According to r2SCAN meta-GGA, Hf4BN2 [Cmcm] has an E<sub>f</sub> of -1.33 eV per atom.
According to r²SCAN+rVV10, C<sub>11</sub>H<sub>7</sub>BF<sub>9</sub>N<sub>3</sub> [No. 4] has an E<sub>f</sub> of -0.82 eV per atom.
At the r2SCAN meta-GGA level, RhTi3S6 [R-3] shows an E<sub>f</sub> of -1.40 eV per atom.
At the r2SCAN meta-GGA level, Au<sub>2</sub>Ga<sub>8</sub>Pd<sub>3</sub> [No. 65] shows an E<sub>f</sub> of -0.35 eV per atom.